First-principles data

* Hg2Zn3S2Te3 in No. 44: Stillinger-Weber (force field) incompressibility 67 GPa
* InGaAl3Sb5 in No. 160: DFT-PBEsol incompressibility 51 GPa
* CaZnAs in No. 12: DFT-PBEsol incompressibility 56 GPa
* SrPdIn4 in No. 63: DFT-HSE06 incompressibility 54 GPa